First-principles data

1. CsAlO2 (space group Fd-3m), (111) surface: HSE06, as a correction to r2SCAN+rVV10 HSE06 depth of the valence band maximum below the vacuum level 5.30 eV, hybrid-functional (HSE06) electron affinity at the most stable facet -0.93 eV
2. CGa3N3Si (space group Pmn2_1, no. 31), (010) face, against: TiO2: HSE06, as a correction to r2SCAN+rVV10 HSE06 depth of the valence band maximum below the vacuum level 6.13 eV, electron affinity (EA) from the HSE06 hybrid functional 2.47 eV
3. CaCrO6Te (space group P312, no. 149), (0001) face: HSE06, as a correction to r2SCAN+rVV10 HSE06 depth of the valence band maximum below the vacuum level 5.76 eV, hybrid-functional (HSE06) electron affinity at the most stable facet 3.00 eV
4. barium hexafluoroarsenate (space group P-4m2, no. 115), (001) face: HSE06, as a correction to r2SCAN+rVV10 HSE06 depth of the valence band maximum below the vacuum level 12.24 eV, hybrid-functional (HSE06) electron affinity at the most stable facet 3.95 eV
5. monoclinic wolframite scandium niobate, (010) face: HSE06, as a correction to r2SCAN+rVV10 HSE06 depth of the valence band maximum below the vacuum level 8.09 eV, electron affinity (EA) from the HSE06 hybrid functional 2.96 eV
6. Li2CdGeO4 (space group Pmn21), (010) surface: HSE06, as a correction to r2SCAN+rVV10 HSE06 depth of the valence band maximum below the vacuum level 7.34 eV, electron affinity (EA) from the HSE06 hybrid functional 3.15 eV
7. GaMg2N4P (space group Pc, no. 7), (010) face, against: CdTe: HSE06, as a correction to r2SCAN+rVV10 HSE06 depth of the valence band maximum below the vacuum level 5.76 eV, electron affinity (EA) from the HSE06 hybrid functional 0.88 eV
8. strontium pyrophosphate (space group P-1, no. 2), (001) face, against: GaN: HSE06, as a correction to r2SCAN (remark: from the mean of two faces 0.4 eV apart) HSE06 depth of the valence band maximum below the vacuum level 7.06 eV, electron affinity (EA) from the HSE06 hybrid functional 0.03 eV
9. CdMg2Se3 (space group Cc, no. 9), (010) face, atoms: as cut, against: GaAs: HSE06, as a correction to r2SCAN+rVV10 HSE06 depth of the valence band maximum below the vacuum level 5.77 eV, electron affinity (EA) from the HSE06 hybrid functional 2.87 eV
10. CaFe2O4-type strontium indate, (010) face: HSE06, as a correction to r2SCAN HSE06 depth of the valence band maximum below the vacuum level 6.20 eV, electron affinity (EA) from the HSE06 hybrid functional 2.69 eV
11. AuBiMo2O8 (space group C2/m, no. 12), (11-1) face: HSE06, with the vacuum from r2SCAN+rVV10 HSE06 depth of the valence band maximum below the vacuum level 7.78 eV, hybrid-functional (HSE06) electron affinity at the most stable facet 4.98 eV
12. Sr2CaTeO6 (space group P21/c), (001) surface: HSE06, as a correction to r2SCAN+rVV10 (remark: from the mean of two faces 1.0 eV apart; about 1.5 eV less on a face of like energy) HSE06 depth of the valence band maximum below the vacuum level 6.17 eV, hybrid-functional (HSE06) electron affinity at the most stable facet 0.69 eV
13. CdS5Zn4 (space group P3m1, no. 156), (11-20) face: HSE06, as a correction to r2SCAN+rVV10 HSE06 depth of the valence band maximum below the vacuum level 6.32 eV, hybrid-functional (HSE06) electron affinity at the most stable facet 3.73 eV
14. Rb3SbSe3 (space group P2_13, no. 198), (100) face: HSE06, as a correction to r2SCAN+rVV10 (remark: about 0.7 eV more on a face of like energy) HSE06 depth of the valence band maximum below the vacuum level 4.45 eV, electron affinity (EA) from the HSE06 hybrid functional 1.32 eV
15. silicon monoselenide (space group Cmc2_1, no. 36), (010) face: HSE06, as a correction to r2SCAN+rVV10 HSE06 depth of the valence band maximum below the vacuum level 5.08 eV, hybrid-functional (HSE06) electron affinity at the most stable facet 4.06 eV
16. barium tritelluride (space group P-42_1m, no. 113), (100) face: HSE06, as a correction to r2SCAN+rVV10 HSE06 depth of the valence band maximum below the vacuum level 5.67 eV, hybrid-functional (HSE06) electron affinity at the most stable facet 4.17 eV
17. Ag2Ga2Se3Te (space group C2, no. 5), (001) face: HSE06, as a correction to r2SCAN+rVV10 HSE06 depth of the valence band maximum below the vacuum level 5.76 eV, electron affinity (EA) from the HSE06 hybrid functional 4.39 eV
18. Cd3Cl3P (space group P-3m1, no. 164), (0001) face: HSE06, as a correction to r2SCAN+rVV10 HSE06 depth of the valence band maximum below the vacuum level 7.28 eV, electron affinity (EA) from the HSE06 hybrid functional 4.36 eV
19. cobalt hexafluorozirconate (space group R-3, no. 148), (01-12) face: HSE06, as a correction to r2SCAN+rVV10 HSE06 depth of the valence band maximum below the vacuum level 8.56 eV, hybrid-functional (HSE06) electron affinity at the most stable facet 3.43 eV
20. CuGeInS4 (space group I-4, no. 82), (100) face: HSE06, as a correction to r2SCAN+rVV10 HSE06 depth of the valence band maximum below the vacuum level 7.27 eV, electron affinity (EA) from the HSE06 hybrid functional 4.77 eV
21. Br4GeMg (space group R-3m, no. 166), (0001) face: HSE06, as a correction to r2SCAN+rVV10 HSE06 depth of the valence band maximum below the vacuum level 6.66 eV, hybrid-functional (HSE06) electron affinity at the most stable facet 3.51 eV
22. stannite Cu2CdSiTe4 (space group I-42m), (001) surface: HSE06, as a correction to r2SCAN+rVV10 HSE06 depth of the valence band maximum below the vacuum level 4.94 eV, hybrid-functional (HSE06) electron affinity at the most stable facet 3.64 eV
23. M'-thulium tantalate, (010) face: HSE06, as a correction to r2SCAN+rVV10 (remark: 4f levels left out) HSE06 depth of the valence band maximum below the vacuum level 8.82 eV, electron affinity (EA) from the HSE06 hybrid functional 3.12 eV
24. stannite CuInS4Zn2 (space group I-42m, no. 121), (110) face: HSE06, as a correction to r2SCAN+rVV10 HSE06 depth of the valence band maximum below the vacuum level 6.11 eV, hybrid-functional (HSE06) electron affinity at the most stable facet 4.02 eV